{"formula": "diamond cubic elemental silicon", "sg": "Fd-3m", "case": "pair made of a substitutional carbon impurity and the nitrogen interstitial, charge 0, spin 1/2, about C1 symmetry, nucleus: Si with 4 Si at 2.36 to 2.44 Å, 5.74 Å from the atom with the most spin", "xc": "DD-PBE0 on HSE06 geometries", "remark": "the isotropic part lacks core polarization", "isotropic ²⁹Si hyperfine coupling a [MHz]": -63.2, "axial ²⁹Si hyperfine coupling b (A∥ = a + 2b) [MHz]": -4.80}
{"formula": "quartz (silicon dioxide)", "sg": "P3_221", "case": "copper substituting for silicon, charge -2, spin 1/2, about C2 symmetry, nucleus: Si with 4 O at 1.56 to 1.65 Å, 3.12 Å from the atom with the most spin, mean of 2 alike", "xc": "HSE06", "remark": "the isotropic part lacks core polarization", "isotropic ²⁹Si hyperfine coupling a [MHz]": -3.96, "axial ²⁹Si hyperfine coupling b (A∥ = a + 2b) [MHz]": -0.69}
{"formula": "4H-SiC", "sg": "P63mc", "case": "Cr on Si's site, 4H polytype, charge +1, spin 1/2, on the hexagonal site of Si, about C1 symmetry, nucleus: Si with 4 C at 1.87 to 1.91 Å, 3.1 Å from the atom with the most spin, the lower in isotropic coupling's size of 2 such", "xc": "HSE06", "remark": "the isotropic part lacks core polarization", "isotropic ²⁹Si hyperfine coupling a [MHz]": -12.9, "axial ²⁹Si hyperfine coupling b (A∥ = a + 2b) [MHz]": -1.15}
{"formula": "beta-trisilicon tetranitride", "sg": "P6_3/m", "case": "nitrogen vacancy, charge -2, spin 1/2, on the N site with 3 Si at a mean 1.74 Å, about Cs symmetry, nucleus: Si with 4 N at 1.70 to 1.75 Å, 3.23 Å from the atom with the most spin", "xc": "r2SCAN on HSE06 geometries", "remark": "the isotropic part lacks core polarization", "isotropic ²⁹Si hyperfine coupling a [MHz]": -74.5, "axial ²⁹Si hyperfine coupling b (A∥ = a + 2b) [MHz]": -3.20}